SCAN predicts that a (10-10)-oriented CsH surface in P63/mmc (14.9 Å slab) has a VBM depth below vacuum of 2.3 eV. optB88-vdW predicts that ScHf3Te8 in C2/m has a near-Fermi-level density of states (DOS, window half-width ≈ 0.4 eV) of 0.292 states/eV per atom.